reactant complex of the gas-phase oxidative addition Ru(chd)(CO)2 + HCl → RuH(chd)Cl(CO)2, singlet; chd: 1,3-cyclohexadiene
functional: PBE0-D3(BJ)//ωB97X-D3(BJ)
remark: not checked against measurements
enthalpy at 298 K relative to the separated reactants: -38.8 kJ/mol

encounter complex in the gas-phase protolytic reaction of MoO$_2$F$_2$ with HCOOH yielding MoO$_2$(HCOO)F and HF, spin-zero state
functional: PW6B95-D3(BJ)//ωB97X-D3(BJ)
remark: not checked against measurements
enthalpy at 298 K relative to the separated reactants: -57.2 kJ/mol

an intermediate of the gas-phase ligand exchange Ga(CH3)3 + AlCl3 → Ga(CH3)2Cl + Al(CH3)Cl2, singlet, with both the old and the new bonds
functional: r2SCAN-D4//ωB97X-D3(BJ)
remark: not checked against measurements
enthalpy at 298 K relative to the separated reactants: -105.1 kJ/mol

the reactant complex of the gas-phase reaction WCl5 + cyclo[NHSiH2NHSiH2] → W(cyclo[NSiH2NHSiH2])Cl4 + HCl, doublet; second reactant: a molecular model of a silazane ring of two Si; surface modeled: silicon nitride
functional: r2SCAN-D4//ωB97X-D3(BJ)
remark: not checked against measurements; a structure keeps a stray imaginary mode; strong spin-orbit coupling is left out
enthalpy at 298 K relative to the separated reactants: -95.5 kJ/mol

the reactant complex of the gas-phase reaction Al(CH3CH(CH3)O)(CH3)2 + Si(NH2)4 → Al(CH3)2(NH2) + Si(NH2)3(OCH(CH3)2), singlet; second reactant: a molecular model of an amino group; surface modeled: silicon nitride
functional: PW6B95-D3(BJ)//ωB97X-D3(BJ)
remark: not checked against measurements
enthalpy at 298 K relative to the separated reactants: -115.0 kJ/mol

complexed product pair [SiCl$_2$(OH)(CH$_2$CH$_2$CH$_3$)···SiCl(OSiH$_3$)$_3$] from the reaction of SiCl$_3$(CH$_2$CH$_2$CH$_3$) with Si(OH)(OSiH$_3$)$_3$ in the gas phase, singlet; second reactant: a molecular model of a lone silanol; surface modeled: silica
functional: ωB97M-V//ωB97X-D3(BJ)
remark: not checked against measurements
enthalpy at 298 K relative to the separated reactants: -34.4 kJ/mol

reactant complex of the gas-phase protolysis Ir(EtCp)(cod) + HCOOH → Ir(HCOO)(cod) + EtCpH, singlet; EtCpH: 1-ethylcyclopentadiene, cod: 1,5-cyclooctadiene
functional: ωB97M-V//ωB97X-D3(BJ)
remark: not checked against measurements
enthalpy at 298 K relative to the separated reactants: -38.5 kJ/mol

the reactant complex of the gas-phase ligand exchange TiF4 + SiH3N(CH3)2 → Ti(N(CH3)2)F3 + SiH3F, singlet
functional: PBE0-D3(BJ)//ωB97X-D3(BJ)
remark: not checked against measurements
enthalpy at 298 K relative to the separated reactants: -60.1 kJ/mol

an intermediate of the gas-phase ligand exchange WOF4 + Al(CH3)3 → WO(CH3)F3 + Al(CH3)2F, singlet, with both the old and the new bonds
functional: ωB97M-V//ωB97X-D3(BJ) (ωB97X-V for some structures)
remark: not checked against measurements
enthalpy at 298 K relative to the separated reactants: -72.0 kJ/mol

product complex of the gas-phase reaction Si(CH3)3(N(CH3)2) + Si(O)(OSiH3)3 → Si(CH2)(CH3)2(N(CH3)2) + Si(OH)(OSiH3)3, doublet; second reactant: a molecular model of a non-bridging oxygen, which is an Si-O radical; surface modeled: silica
functional: ωB97M-V//ωB97X-D3(BJ)
remark: not checked against measurements
enthalpy at 298 K relative to the separated reactants: -134.7 kJ/mol

the product complex of the gas-phase protolysis SiCl(CH3)3 + N2H4 → Si(CH3)3(NHNH2) + HCl, singlet
functional: r2SCAN-D4//ωB97X-D3(BJ)
remark: not checked against measurements
enthalpy at 298 K relative to the separated reactants: 6.9 kJ/mol

intermediate of the gas-phase oxidative addition Cu(hfac) + Si2H6 → Cu(SiH3)2(hfac), singlet, with both the old and the new bonds; hfac: hexafluoroacetylacetonate
functional: PW6B95-D3(BJ)//ωB97X-D3(BJ)
remark: not checked against measurements
enthalpy at 298 K relative to the separated reactants: -98.3 kJ/mol